Calculated properties

Formula, Case, Method, Remark, Result
gaseous SBr, name: sulfur monobromide, G0W0@ωB97X-D3(BJ)//ωB97X-D3(BJ), not checked against measurements, "binding energy of occupied level 1, counted from the highest, with levels of like energy grouped 9.4 eV; binding energy of occupied level 2, counted from the highest, with levels of like energy grouped 9.8 eV; binding energy of occupied level 3, counted from the highest, with levels of like energy grouped 10.5 eV; binding energy of occupied level 4, counted from the highest, with levels of like energy grouped 12.1 eV; binding energy of occupied level 5, counted from the highest, with levels of like energy grouped 12.7 eV; binding energy of occupied level 6, counted from the highest, with levels of like energy grouped 13.4 eV"
gaseous InBr3(NHMe2), name: tribromo(dimethylamine)indium, G0W0@ωB97X-D3(BJ)//ωB97X-D3(BJ), -, "binding energy of occupied level 1, counted from the highest, with levels of like energy grouped 10.3 eV"
gaseous CFI3, name: fluorotriiodomethane, G0W0@ωB97X-D3(BJ)//ωB97X-D3(BJ), -, "binding energy of occupied level 1, counted from the highest, with levels of like energy grouped 9.4 eV; binding energy of occupied level 2, counted from the highest, with levels of like energy grouped 9.8 eV; binding energy of occupied level 3, counted from the highest, with levels of like energy grouped 10.6 eV; binding energy of occupied level 4, counted from the highest, with levels of like energy grouped 11.0 eV; binding energy of occupied level 5, counted from the highest, with levels of like energy grouped 12.7 eV; binding energy of occupied level 6, counted from the highest, with levels of like energy grouped 16.5 eV"
gaseous Al(C5Me5)Me, name: methyl(pentamethylcyclopentadienyl)aluminium, G0W0@ωB97X-D3(BJ)//ωB97X-D3(BJ), not checked against measurements, "binding energy of occupied level 1, counted from the highest, with levels of like energy grouped 5.8 eV; binding energy of occupied level 2, counted from the highest, with levels of like energy grouped 8.0 eV; binding energy of occupied level 3, counted from the highest, with levels of like energy grouped 8.3 eV; binding energy of occupied level 4, counted from the highest, with levels of like energy grouped 10.0 eV; binding energy of occupied level 5, counted from the highest, with levels of like energy grouped 10.6 eV; binding energy of occupied level 6, counted from the highest, with levels of like energy grouped 11.8 eV"